First-principles data

Formula, Case, Theory, Remark, Result
Si(100)-(2×1) with the dangling bond of every dimer atom saturated by one Cl, "O atom (in C4H10AlO; bonded to C and Al) of reacted AlMe2(OiPr) (split into C4H10AlClO (with Cl from the slab, with no bond to the surface) and CH3 (on Si)), θ = 0.85 nm⁻²", PBEsol ΔSCF on r²SCAN+rVV10 geometries, "its lab check passed, but had no case like this; other products may be lower", binding energy Eb of the oxygen 1s level with respect to the vacuum level of the surface without adsorbates (calibrated to one measured line) 536.33 eV
"TiN(111), with a full layer of O in the places of the next N, and H on one O in three", "surface O atom (bonded to H and 3 Ti; level with the adsorbate-free surface's top heavy atom) beside adsorbed atomic H, coverage 1.08 per nm²", RPBE ΔSCF on r²SCAN+rVV10 geometries, "its lab check passed, but had no case like this; an idealized termination; at best metastable, as a reacted form is lower", "O 1s core-level binding energy (CLBE, Fermi-level reference, aligned to one measured peak) 532.68 eV"
"dehydrated amorphous SiO2 with strained, exposed Si sites and 1.4 free OH/nm²", "surface O atom (bonded to Si, and to Mo of the adsorbate; 0.9 Å below the adsorbate-free surface's top heavy atom) beside reacted Mo(NMe2)4 (split into C6H18MoN3 (on O) and C2H6N (on Si)), θ = 0.69 nm⁻²", HSE06 ΔSCF on r²SCAN+rVV10 geometries, "its lab check passed, but had no case like this; one small patch, and a learned potential made the glass; the surface is metastable, as it has a lower form; other products may be lower", binding energy Eb of the oxygen 1s level with respect to the vacuum level of the surface without adsorbates (calibrated to one measured line) 535.10 eV; O 1s chemical shift referenced to the substrate's own O 1s line -3.06 eV
hydroxylated (0001) surface of α-Al2O3 with a bridging OH density of 15.3 nm⁻², "surface O atom (bonded to H and 2 Al, and to Al of the adsorbate; donating 2 H bonds to O; 0.1 Å above the adsorbate-free surface's top heavy atom) beside the adsorbed product of the step O-AlMe2* + H2O → O-AlMe(OH)* + CH4 (earlier: AlMe3 monomer binds at O-H and loses Me as CH4), θ = 0.73 nm⁻²", r²SCAN ΔSCF on r²SCAN+rVV10 geometries, "its lab check passed, but had no case like this; the product may have lower forms", binding energy Eb of the oxygen 1s level with respect to the vacuum level of the surface without adsorbates (calibrated to one measured line) 536.22 eV; O 1s chemical shift referenced to the substrate's own O 1s line 1.98 eV; initial-state component of the O 1s binding energy shift with respect to the substrate line 1.36 eV; final-state term of ΔEB(O 1s) relative to the substrate peak 0.62 eV
bare Ru(0001) slab, "O atom (bonded to Ru) of intact adsorbed RuO4, θ = 0.99 nm⁻²", PBEsol ΔSCF on r²SCAN+rVV10 geometries, "its lab check passed, but had no case like this; partly dissociated, with a bond stretched by over 18%; at best metastable, as a reacted form is lower", "O 1s core-level binding energy (CLBE, Fermi-level reference, aligned to one measured peak) 529.47 eV"
surface-hydroxylated m-HfO2(-111) (2.3 OH_t and 2.3 OH_br per nm²), "surface O atom (bonded to H and 2 Hf; 0.3 Å below the adsorbate-free surface's top heavy atom) beside intact adsorbed CO, θ = 0.76 nm⁻²", HSE06 ΔSCF on r²SCAN+rVV10 geometries, "its lab check passed, but had no case like this", binding energy Eb of the oxygen 1s level with respect to the vacuum level of the surface without adsorbates (calibrated to one measured line) 536.34 eV; O 1s chemical shift referenced to the substrate's own O 1s line 1.15 eV
Mo(110) slab with a p(2×1) array of O adatoms in threefold-coordinated hollows (½ monolayer), "O atom (in C5O5W; bonded to C, and to Mo of the surface) of reacted W(CO)6 (split into C5O5W (on Mo and O) and CO (on Mo)), θ = 0.89 nm⁻²", PBEsol ΔSCF on r²SCAN+rVV10 geometries, "its lab check passed, but had no case like this; other products may be lower", "O 1s core-level binding energy (CLBE, Fermi-level reference, aligned to one measured peak) 532.36 eV"
bare monoclinic ZrO2(-111), "surface O atom (bonded to 3 Zr, and to C of the adsorbate; 0.4 Å below the adsorbate-free surface's top heavy atom) beside reacted hexafluorobutadiene (split into C4F4 (on O and Zr) and 2 × F (on Zr)), coverage 0.75 per nm²", HSE06 ΔSCF on r²SCAN+rVV10 geometries, "its lab check passed, but had no case like this; other products may be lower", binding energy Eb of the oxygen 1s level with respect to the vacuum level of the surface without adsorbates (calibrated to one measured line) 537.51 eV; O 1s chemical shift referenced to the substrate's own O 1s line 2.34 eV
GaAs(110) slab with each top Ga terminated by a single OH and each top As by a single H, "surface O atom (bonded to Ga, and to Hf of the adsorbate; level with the adsorbate-free surface's top heavy atom) beside the adsorbed product of the step O-H* + Hf(NMe2)4 → O-Hf(NMe2)3* + HNMe2, θ = 0.74 nm⁻²", PBEsol ΔSCF on r²SCAN+rVV10 geometries, "its lab check passed, but had no case like this; the surface is metastable, as it has a lower form; the product may have lower forms", binding energy Eb of the oxygen 1s level with respect to the vacuum level of the surface without adsorbates (calibrated to one measured line) 534.44 eV
distorted cubic TaN(100) without adsorbates, "O atom (bonded to 2 Ta of the surface; one of 2 alike) of reacted O3 (split into 3 × O (on Ta)), θ = 0.65 nm⁻²", RPBE ΔSCF on r²SCAN+rVV10 geometries, "its lab check passed, but had no case like this; the thin slab distorts; the surface is metastable, as it has a lower form; the slab is probably too thin, so it may be 0.4 eV off; other products may be lower", "O 1s core-level binding energy (CLBE, Fermi-level reference, aligned to one measured peak) 530.13 eV"
NiAl(110) (clean surface), "O atom (bonded to Mo, and to Al of the surface; one of 2 alike) of intact adsorbed MoO2Cl2, θ = 1.08 nm⁻²", PBEsol ΔSCF on r²SCAN+rVV10 geometries, "its lab check passed, but had no case like this", "O 1s core-level binding energy (CLBE, Fermi-level reference, aligned to one measured peak) 530.16 eV"
TiN(001)/a-HfO2/TiN(001) stack with 5.2 extra O atoms per nm², O atom (bonded to 1 Si at 1.66 Å and 2 Hf at 2.23 to 2.27 Å; bonded to the added Si; 2.0 Å into the amorphous HfO2 from the electrode's outer plane) at Si on Ti's site (0.9 Å outside the electrode's outer plane) in a stack, r²SCAN ΔSCF, "atoms' shifts narrowly missed their lab check; one small model of the interface; the stack has a lower, rebuilt form; includes a wider rearrangement of the stack; atoms move off their sites; the oxide's binding energies are probably too high", "O 1s core-electron binding energy (CEBE) from the Fermi level, with one-line calibration to experiment 530.62 eV"
"InGaZnO4 (amorphous, bare surface)", "surface O atom (bonded to Ga and In, and to Ga of the adsorbate; 0.3 Å below the adsorbate-free surface's top heavy atom) beside intact adsorbed GaCl3, θ = 0.86 nm⁻²", PBEsol ΔSCF on r²SCAN+rVV10 geometries, "its lab check passed, but had no case like this; one small patch, and a learned potential made the glass; partly dissociated, with a bond stretched by over 18%", binding energy Eb of the oxygen 1s level with respect to the vacuum level of the surface without adsorbates (calibrated to one measured line) 536.47 eV; O 1s chemical shift referenced to the substrate's own O 1s line 0.38 eV
Ir(111) surface with a 1/4 ML (2×2) oxygen overlayer in fcc hollow sites, "surface O atom (bonded to 3 Ir, and to Zr of the adsorbate; 0.1 Å above the adsorbate-free surface's top heavy atom) beside intact adsorbed Zr(NMe2)4, θ = 0.98 nm⁻²", r²SCAN ΔSCF on r²SCAN+rVV10 geometries, "its lab check passed, but had no case like this", "O 1s core-level binding energy (CLBE, Fermi-level reference, aligned to one measured peak) 530.33 eV"
InP(110) (clean surface), "O atom (bonded to H and C, and to In of the surface) of intact adsorbed MeOH, θ = 0.68 nm⁻²", r²SCAN ΔSCF on r²SCAN+rVV10 geometries, "its lab check passed, but had no case like this", binding energy Eb of the oxygen 1s level with respect to the vacuum level of the surface without adsorbates (calibrated to one measured line) 538.29 eV
TiN(001)/a-Al2O3/TiN(001) stack with 5.2 extra O atoms per nm², O atom (bonded to 1 H at 1.00 Å and 3 Al at 1.91 to 2.09 Å; bonded to the added H; 3.5 Å into the amorphous Al2O3 from the electrode's outer plane) at interstitial H (2.5 Å into the amorphous Al2O3 from the electrode's outer plane) in a stack, r²SCAN ΔSCF, "atoms' shifts narrowly missed their lab check; one small model of the interface; the stack has a lower, rebuilt form; the oxide's binding energies are probably too high", "O 1s core-electron binding energy (CEBE) from the Fermi level, with one-line calibration to experiment 531.88 eV"
"hydroxylated wurtzite ZnO(0001), with 5.6 bridging OH per nm²", "surface O atom (bonded to H and 2 Zn; accepting an H bond from O; 0.1 Å above the adsorbate-free surface's top heavy atom) beside reacted EtOH (split into C2H5O (on Zn) and H (on O)), coverage 0.92 per nm²", PBEsol ΔSCF on r²SCAN+rVV10 geometries, the slab has an unscreened polarization field; the slab's own field lowers the top's lines by roughly 0.2 eV against the substrate's; other products may be lower, binding energy Eb of the oxygen 1s level with respect to the vacuum level of the surface without adsorbates (calibrated to one measured line) 534.78 eV; O 1s chemical shift referenced to the substrate's own O 1s line 1.26 eV
MgO(100) (clean surface), "surface O atom (bonded to 4 Mg, and to C of the adsorbate; 0.3 Å above the adsorbate-free surface's top heavy atom) beside intact adsorbed W(CO)6, θ = 0.71 nm⁻²", r²SCAN ΔSCF on r²SCAN+rVV10 geometries, "its lab check passed, but had no case like this", binding energy Eb of the oxygen 1s level with respect to the vacuum level of the surface without adsorbates (calibrated to one measured line) 536.09 eV; O 1s chemical shift referenced to the substrate's own O 1s line 2.22 eV; initial-state component of the O 1s binding energy shift with respect to the substrate line 2.49 eV; final-state term of ΔEB(O 1s) relative to the substrate peak -0.27 eV
"bare, unpassivated (001) surface of the C54 polymorph of TiSi2", "O atom (bonded to Si and Ti of the surface; one of 2 alike) of reacted O3 (split into 3 × O (on Si and Ti)), θ = 0.64 nm⁻²", RPBE ΔSCF on r²SCAN+rVV10 geometries, "its lab check passed, but had no case like this; the thin slab distorts; the surface is metastable, as it has a lower form; other products may be lower", "O 1s core-level binding energy (CLBE, Fermi-level reference, aligned to one measured peak) 530.17 eV"
monoclinic HfO2(010) between Mo(110) electrodes, O atom (bonded to 4 Hf at 2.08 to 2.17 Å; 4.1 Å into the monoclinic HfO2(010) from the electrode's outer plane) in a stack, PBEsol ΔSCF on r²SCAN geometries, atoms' shifts narrowly missed their lab check; one small model of the interface; the oxide's binding energies are probably too high, "O 1s core-electron binding energy (CEBE) from the Fermi level, with one-line calibration to experiment 531.60 eV"